{"compound": "FrTcF6", "space_group": "R-3m, No. 166", "method": "DFT (r2SCAN)", "electron effective mass [m_0]": 14.00}
{"compound": "C9H14O3", "space_group": "P-1, No. 2", "method": "r²SCAN+rVV10", "electron effective mass [m_0]": 5.20}
{"compound": "C12H8Cl2CoN4S2", "space_group": "P-1, No. 2", "method": "r²SCAN+rVV10", "electron effective mass [m_0]": 18.00}
{"compound": "Bi2O2(C4O4)", "space_group": "C2/m, No. 12", "method": "r²SCAN+rVV10", "electron effective mass [m_0]": 2.70}
{"compound": "SrCeS3", "space_group": "Pnma", "method": "DFT (r2SCAN)", "electron effective mass [m_0]": 37.00}
{"compound": "RaGaH5", "space_group": "P2_1, No. 4", "method": "DFT (r2SCAN)", "electron effective mass [m_0]": 0.68}
{"compound": "TlPbCrCl6", "space_group": "P312, No. 149", "method": "r²SCAN+U+rVV10", "electron effective mass [m_0]": 3.90}
{"compound": "Ag2CrF8", "space_group": "P-1, No. 2", "method": "DFT (r2SCAN)", "electron effective mass [m_0]": 1.10}
{"compound": "Sr2Ca2P2O", "space_group": "I4/mmm, No. 139", "method": "DFT (r2SCAN)", "electron effective mass [m_0]": 0.31}
{"compound": "K2UPuN4", "space_group": "P2/m, No. 10", "method": "DFT (r2SCAN)", "electron effective mass [m_0]": 8.30}
{"compound": "KLi3Np2S6", "space_group": "C2/m, No. 12", "method": "DFT (r2SCAN)", "electron effective mass [m_0]": 11.00}
{"compound": "NaMg2RhH8", "space_group": "P-3m1, No. 164", "method": "DFT (r2SCAN)", "electron effective mass [m_0]": 0.55}
{"compound": "Rb3Ca(PO4)2", "space_group": "C2/m, No. 12", "method": "DFT (r2SCAN)", "electron effective mass [m_0]": 1.30}
{"compound": "NdYS3", "space_group": "Pnma, No. 62", "method": "DFT (r2SCAN)", "electron effective mass [m_0]": 0.41}
{"compound": "Ba6RhP2I3", "space_group": "C2/m, No. 12", "method": "r²SCAN+rVV10", "electron effective mass [m_0]": 1.30}
{"compound": "Sr2PrSbO6", "space_group": "P2_1/c, No. 14", "method": "DFT (r2SCAN)", "electron effective mass [m_0]": 0.60}
{"compound": "SrPb2Br6", "space_group": "R-3m, No. 166", "method": "r²SCAN+rVV10", "electron effective mass [m_0]": 0.53}
{"compound": "Sr5Mn5O13", "space_group": "P4/m, No. 83", "method": "r²SCAN+U", "electron effective mass [m_0]": 0.82}
{"compound": "GeH2At2", "space_group": "C2/m, No. 12", "method": "r²SCAN+rVV10", "electron effective mass [m_0]": 0.25}
{"compound": "Zr2ON2", "space_group": "P1, No. 1", "method": "DFT (r2SCAN)", "electron effective mass [m_0]": 0.72}
{"compound": "MgNpBr6", "space_group": "C2/m, No. 12", "method": "r²SCAN+rVV10", "electron effective mass [m_0]": 8.10}
{"compound": "CsInSe2", "space_group": "C2/c, No. 15", "method": "r²SCAN+rVV10", "electron effective mass [m_0]": 0.26}
{"compound": "Zn2Fe3RhO8", "space_group": "R-3m, No. 166", "method": "r²SCAN+U", "electron effective mass [m_0]": 3.00}
{"compound": "Cs2PoS2", "space_group": "Cmc21", "method": "r²SCAN+rVV10", "electron effective mass [m_0]": 0.59}
{"compound": "C14H16N2O5S", "space_group": "P-1, No. 2", "method": "r²SCAN+rVV10", "electron effective mass [m_0]": 21.00}
{"compound": "MnZrSe3", "space_group": "P2_1/m, No. 11", "method": "r²SCAN+rVV10", "electron effective mass [m_0]": 0.59}
{"compound": "C12H26Br2CaN6O8", "space_group": "P-1, No. 2", "method": "r²SCAN+rVV10", "electron effective mass [m_0]": 3.40}
{"compound": "Li2CaMoF8", "space_group": "I-4, No. 82", "method": "r²SCAN+U", "electron effective mass [m_0]": 9.00}
{"compound": "Sr6Si2NH", "space_group": "P2_1/c, No. 14", "method": "r²SCAN+rVV10", "electron effective mass [m_0]": 0.43}
{"compound": "KMn(CO3)(PO4)", "space_group": "P2_1, No. 4", "method": "r²SCAN+U", "electron effective mass [m_0]": 3.40}
{"compound": "BaCdV2O7", "space_group": "Pnma, No. 62", "method": "DFT (r2SCAN)", "electron effective mass [m_0]": 6.40}
{"compound": "CrH2Cl6", "space_group": "C2/c, No. 15", "method": "r²SCAN+U+rVV10", "electron effective mass [m_0]": 12.00}